Within DFT-PBEsol, Er$_6$In$_2$N [Fm$\bar{3}$m, cubic] (with the lattice vectors of La$_6$In$_2$N) is found to have a mean nearest-neighbor separation of 2.669 Å and a mean first-shell distance ⟨R⟩ for the Er site of 2.411 Å.

Within hybrid DFT (HSE06), PbZnSSe [R3m, rhombohedral] (with the lattice vectors of HgZnSSe) is found to have a mean nearest-neighbor separation of 2.469 Å and an average of the 4 shortest interatomic distances from the Pb site of 2.739 Å.

Cr3Mn [Cmcm] (on the lattice of Cr3Ru) was studied in DFT-PBEsol, where its mean nearest-neighbor separation equals 2.472 Å and its average of the 14 shortest interatomic distances from the Mn site equals 2.652 Å.

Within DFT (r2SCAN), Ag$_9$Li [Pmmm, orthorhombic] (with the lattice vectors of Ag$_9$Cu) is found to have a mean nearest-neighbor separation of 2.830 Å and an average of the 12 shortest interatomic distances from the Li site of 2.839 Å.